| crystal | space group | theory | electronic density of states at the Fermi level N(EF) [per eV per atom] |
|---|---|---|---|
| Ni4 Si4 Th3 | Immm, orthorhombic | r²SCAN | 0.60 |
| Y2Al3 | Fdd2 | r²SCAN | 0.72 |
| Ni1 Pd1 Y2 | P2_1/m, monoclinic | r²SCAN | 0.71 |
| Ir1 Rh8 | I4/mmm, tetragonal | r²SCAN | 1.11 |
| Ag8 In3 La1 | P3m1, trigonal | r²SCAN | 0.27 |
| C2 Ga2 Nb3 Ta1 | P3m1, trigonal | r²SCAN | 0.41 |
| Ca2PdSi3 | P6/mmm | r²SCAN | 0.23 |
| La5Sc4Si4 | I4/m | r²SCAN | 0.52 |
| Dy2 Zn17 | P6_3/mmc, hexagonal | r²SCAN | 0.23 |
| Au6 Pd5 Zr1 | Immm, orthorhombic | r²SCAN | 0.40 |
| Hf1 Zn3 Zr1 | Cmcm, orthorhombic | r²SCAN | 0.70 |
| Cu7 Mg3 Zn2 | R-3m, rhombohedral | r²SCAN | 0.38 |
| Ce3 Rb2 S6 | C2/m, monoclinic | r2SCAN+rVV10 | 1.26 |
| YPd3Si2 | C2/m | r²SCAN | 0.43 |
| Ce3 K3 Se8 Ti1 | R-3m, rhombohedral | r2SCAN+rVV10 | 0.44 |
| In1 Pd2 Sb1 | P-6m2, hexagonal | r²SCAN | 0.47 |